Computed values

[DFT (PBEsol)] KInO2 (P63/mmc, No. 194), -1% biaxial strain in the (11-20) plane: min. optical phonon freq. at Γ (imag. as negative) = 55.13 cm⁻¹, average electronic part of the relative permittivity = 3.963, directionally averaged long-wavelength refractive index = 1.991
[DFT (PBEsol)] CsSiS3 (P-1, No. 2): min. optical phonon freq. at Γ (imag. as negative) = 51.29 cm⁻¹, average electronic part of the relative permittivity = 4.779, directionally averaged long-wavelength refractive index = 2.186
[HSE06 hybrid DFT] CdRh2Al (Fm-3m), on the lattice of CdRh2In: min. optical phonon freq. at Γ (imag. as negative) = 144.4 cm⁻¹
[DFT (PBEsol)] HfSn2GeO8 (Immm, No. 71): min. optical phonon freq. at Γ (imag. as negative) = 62.88 cm⁻¹, average electronic part of the relative permittivity = 4.732, isotropic average of the lattice thermal conductivity tensor at 300 K = 13.05 W/m·K, orientation-averaged phonon thermal conductivity at 300 K for isotopically pure material = 13.26 W/m·K, directionally averaged long-wavelength refractive index = 2.175
[DFT (PBEsol)] Ti2Si3 (P63/mmc): min. optical phonon freq. at Γ (imag. as negative) = 113.5 cm⁻¹, phonon resistivity ρph perpendicular to c at T = 300 K = 45.02 μΩ-cm, 300 K lattice-scattering resistivity along c = 68.48 μΩ-cm, total EPC strength λ = 0.301, electron mean free path at 300 K = 5.750 nm
[HSE06 hybrid DFT] YTlSSe (P-6m2, No. 187), -3.6% uniaxial strain along [0001], other dimensions held: min. optical phonon freq. at Γ (imag. as negative) = 37.60 cm⁻¹
[SevenNet-l3i5 (machine-learned potential)] ScAuF6 (R-3, No. 148): min. optical phonon freq. at Γ (imag. as negative) = -84.33 cm⁻¹
[PET-OMAD-S (machine-learned potential)] LaScIn (P4/nmm, No. 129): min. optical phonon freq. at Γ (imag. as negative) = 52.61 cm⁻¹
[DFT (PBEsol)] Sn4CdSeTe4 (R3m, No. 160) (remark: doubtful: differences from other cells or methods may come from unequal k-meshes, smearings or other settings): min. optical phonon freq. at Γ (imag. as negative) = 39.43 cm⁻¹
[DFT-LDA] titanium disulfide (P42/mnm, No. 136): min. optical phonon freq. at Γ (imag. as negative) = 51.65 cm⁻¹
[HSE12s] K4H4TeSSe2 (Cm, No. 8): min. optical phonon freq. at Γ (imag. as negative) = 36.30 cm⁻¹
[EAM (force field)] AgAl5 (P2/m, No. 10): min. optical phonon freq. at Γ (imag. as negative) = 79.99 cm⁻¹
[r2SCAN meta-GGA] CaSnF6 (P312), at 8 GPa: min. optical phonon freq. at Γ (imag. as negative) = 55.01 cm⁻¹, average electronic part of the relative permittivity = 2.191, directionally averaged long-wavelength refractive index = 1.480, birefringence (ne − no) = 0.024
[r2SCAN meta-GGA] CdAl4As4S (R3m, No. 160), -0.5% biaxial strain in the (10-10) plane: min. optical phonon freq. at Γ (imag. as negative) = 41.00 cm⁻¹
[HSE06 hybrid DFT] lithium peroxide (P42/mnm, No. 136), +1.6% uniaxial strain along [100]: min. optical phonon freq. at Γ (imag. as negative) = 136.7 cm⁻¹
[r²SCAN+D3(BJ)] AsN2F5 (Immm, No. 71): min. optical phonon freq. at Γ (imag. as negative) = -83.78 cm⁻¹
[HISS] Ba2InO3F (P4/nmm, No. 129): min. optical phonon freq. at Γ (imag. as negative) = 42.87 cm⁻¹
[HSE06 hybrid DFT] FeAuF6 (R-3): min. optical phonon freq. at Γ (imag. as negative) = 86.36 cm⁻¹
[PET-OMat-S (machine-learned potential)] RuNiMgGa (F-43m, No. 216), on the lattice of RuNiZnGa: min. optical phonon freq. at Γ (imag. as negative) = 194.2 cm⁻¹
[PET-MAD-S 1.6 (machine-learned potential)] Al4Se3O2 (C2/m, No. 12): min. optical phonon freq. at Γ (imag. as negative) = 38.58 cm⁻¹
[DFT (PBEsol)] Hf4NbWAl6 (C2/m, No. 12): min. optical phonon freq. at Γ (imag. as negative) = -38.34 cm⁻¹
[HSE06 hybrid DFT] Ga5AlP4Sb2 (Pmm2, No. 25): min. optical phonon freq. at Γ (imag. as negative) = 54.60 cm⁻¹
[PET-OMAD-S+D3(BJ) (machine-learned potential)] LiHfPdGa (F-43m, No. 216): min. optical phonon freq. at Γ (imag. as negative) = 165.0 cm⁻¹
[r2SCAN meta-GGA] Cu2Co2PtNi (P4/mmm, No. 123), -0.5% biaxial strain in the (001) plane: min. optical phonon freq. at Γ (imag. as negative) = 78.90 cm⁻¹